Calculated properties

Q: What does HSE06-D3(BJ)//r2SCAN+rVV10 with a ωB97M-V cluster correction give for the reaction SbCl3(g) → SbCl2* + Cl* (dissociative adsorption) at the two atoms of one dimer (bare Ge and bare Ge) on otherwise H-covered Ge(001)-2×1 (2.56 nm² cell) (remark: not checked against measurements)?
A: The E_ads of the unreacted molecule (negative = bound) is -0.68 eV and the reaction energy relative to the separated reactants is -2.41 eV.

Q: What does rev-vdW-DF2//r2SCAN+rVV10 give for the reaction Ge-O-H* + Sn(NMe2)4 → Ge-O-Sn(NMe2)3* + HNMe2 (next cycle's ligand exchange; following O-H* + GeCl4 → O-GeCl3* + HCl and then O-GeCl3* + H2O → O-GeCl2(OH)* + HCl and then O-GeCl2(OH)* + H2O → O-GeCl(OH)2* + HCl and then O-GeCl(OH)2* + H2O → O-Ge(OH)3* + HCl; the grafted Ge is bonded to one O of the surface) on α-cristobalite SiO2(101) surface with 4.9 single silanol groups/nm² (simulation cell of area 1.63 nm²) (remark: not checked against measurements)?
A: The binding energy of the reactant to the surface (negative if bound) is -1.59 eV, the final-state energy with the by-product desorbed, referenced to the isolated reactants is -1.10 eV, the overall reaction energy at the most favourable site found (isolated reactants → isolated products) is -1.36 eV, the ΔE (separated reactants → adsorbed products, before desorption) is -1.87 eV and the ΔE for desorption of the volatile product is 0.78 eV.